{"formula": "bare GaAs(110)", "case": "surface Ga atom (bonded to 3 As, and to C of the adsorbate; 0.1 Å below the adsorbate-free surface's top heavy atom) beside reacted InMe3 (split into C2H6In (on As) and CH3 (on Ga)), coverage 0.74 per nm²", "xc": "r²SCAN ΔSCF on r²SCAN+rVV10 geometries", "remark": "its lab check passed, but had no case like this; its calibration, in a metal, may not carry over; other products may be lower", "Ga 2p3/2 XPS binding energy referred to the vacuum level of the surface before adsorption and calibrated to a single measured peak [eV]": 1121.40}
{"formula": "N dopant at the O site of amorphous In-Zn-O with cation ratio In:Zn = 1:2", "case": "O site, d(O–In) = 2.11, 2.13, 2.26, 2.32 Å in the pristine structure", "xc": "HISS", "remark": "a learned potential made the glass; not checked against measurements, and a related check on crystals missed; a single hole may be bound too weakly; one site in one model; includes a lasting rearrangement of the glass", "effective Hubbard correlation energy U of the defect [eV]": -1.30}
{"formula": "polar orthorhombic (Pca21) HfO2", "case": "(011) film at -2% biaxial strain, uniform polarization reversal with oxygen crossing the cation planes, through Pbcm", "xc": "DFT (r2SCAN)", "remark": "not checked against measurements", "ferroelectric switching energy barrier [meV per formula unit]": 175.1, "half of the polarisation reversal 2P_s along the c-axis [μC/cm2]": 67.3}
{"formula": "adsorbed RhCl on Rh(111) with preadsorbed Cl at 3.0 atoms/nm²", "case": "cell cross-section 1.01 nm^2", "xc": "optB88-vdW//rev-vdW-DF2", "remark": "the same calculation in rev-vdW-DF2 missed its lab check on clean surfaces", "energy of formation from Rh(s), HCl(g) and H2(g) [eV]": 0.16, "E_ads − E_ads(clean surface), positive if weaker [eV]": 0.04}